{"formula": "LiInGeO4", "sg": "Pnma", "case": "(121) surface", "xc": "r²SCAN", "surface formation energy [J/m²]": 1.1}
{"formula": "TiSn15H64", "sg": "P1", "case": "(100) surface plane", "xc": "r²SCAN+rVV10", "surface formation energy [J/m²]": 0.1}
{"formula": "Ca2PbO4", "sg": "Pbam", "case": "(111) surface plane", "xc": "r²SCAN", "surface formation energy [J/m²]": 1.0}
{"formula": "Y3InN2", "sg": "P63/mmc", "case": "(10-10) surface plane", "xc": "r²SCAN", "surface formation energy [J/m²]": 1.1}
{"formula": "scheelite SrWO4", "case": "(001) surface plane", "xc": "r²SCAN+rVV10", "surface formation energy [J/m²]": 0.7}
{"formula": "Ag2S", "sg": "Cmcm", "case": "(102) surface plane", "xc": "r²SCAN+rVV10", "surface formation energy [J/m²]": 0.5}
{"formula": "SrGa4O7", "sg": "C2/c", "case": "(001) surface plane", "xc": "r²SCAN", "surface formation energy [J/m²]": 1.2}
{"formula": "H-type La2Si2O7", "sg": "P-1", "case": "(100) surface plane", "xc": "r²SCAN", "remark": "perhaps lowered by a distortion", "surface formation energy [J/m²]": 0.8}
{"formula": "Ba2Pd5Ge4", "sg": "Cmce", "case": "(100) surface plane", "xc": "r²SCAN", "surface formation energy [J/m²]": 0.8}
{"formula": "ThPb3", "sg": "Pm-3m", "case": "(221) surface plane", "xc": "r²SCAN", "surface formation energy [J/m²]": 0.6}
{"formula": "Hf3ZrN4", "sg": "P63/mmc", "case": "(10-11) surface plane", "xc": "PBEsol", "surface formation energy [J/m²]": 2.3}
{"formula": "K2SnO2", "sg": "P-1", "case": "(010) surface plane", "xc": "r²SCAN+rVV10", "surface formation energy [J/m²]": 0.4}